Simulation summary

[HSE] monoclinic AgPtRh in #10: near-Fermi-level density of states (DOS, window half-width ≈ 0.4 eV) = 0.818 states/eV per atom
[HSE06+D3(BJ)] trigonal VHf4S9Te in #156: near-Fermi-level density of states (DOS, window half-width ≈ 0.4 eV) = 0.070 states/eV per atom, spin polarization near EF = 50.33 %, maximum local spin moment = 1.726 Bohr magnetons